Simulation summary

2×1-reconstructed Ge(001), otherwise H-terminated, reaction BH3(g) → BH2* + H* (dissociative adsorption) at the two atoms of one dimer (bare Ge and bare Ge), surface supercell of 2.56 nm² / rev-vdW-DF2//r2SCAN+rVV10 (remark: r2SCAN+rVV10 missed its lab check on barriers) / activation energy from the adsorbed state: 0.12 eV / transition state energy with respect to the isolated reactants: -1.12 eV
HS⁻(aq), singlet; ligand, in any protonation state: sulfide / ωB97M-V/SMD//B3LYP-D4 with no outer waters / most negative donor atom charge (IAO): -1.05 e / net atomic charge of the most positive H from IAO population analysis: 0.054 e
an isolated pair of neutral C and La atoms, lowest electronic state found, spin-unrestricted / scalar-relativistic r2SCAN / expectation value of S² at a separation of 1 Å: 0.75 / expectation value of S² at a separation of 1.1 Å: 0.75 / expectation value of S² at a separation of 1.2 Å: 0.75 / expectation value of S² at a separation of 1.3 Å: 0.75 / expectation value of S² at a separation of 1.4 Å: 0.75 / expectation value of S² at a separation of 1.5 Å: 0.75
a-In–Ga–Zn–O with cation ratio In:Ga:Zn = 2:1:3, Zn atom (neighbours O at 1.90, 1.92 and 1.94 Å; nearest metal In at 2.64 Å; 3.81 Å from the defect) at an O vacancy (charge +1; the missing O was bonded to 3 In and 1 Zn; nearest metals In at 2.3 Å, In at 2.4 Å, Zn at 2.5 Å, In at 2.8 Å and Ga at 3.0 Å) / r2SCAN (remark: not checked against measurements; a learned potential made the glass; the isotropic part lacks core polarization; this form is never the stable one in HSE06) / contact hyperfine coupling to the Zn-67 nucleus: 21.5 MHz / smallest-magnitude principal value of the ⁶⁷Zn hyperfine tensor: 8.0 MHz / intermediate-magnitude principal component of the zinc-67 hyperfine interaction: 15.0 MHz / ⁶⁷Zn hyperfine principal value (largest in magnitude): 41.5 MHz